Simulation summary

formula; symmetry; system; theory; electron work function [eV]
Ni₃Fe(100) surface; I4/mmm; slab thickness = 5.3 Å; LDA; 4.7
ordered W₀.₅Mo₀.₅Ge(10-10) surface; P-3m1; slab thickness = 8.2 Å; GGA-PBEsol; 4.5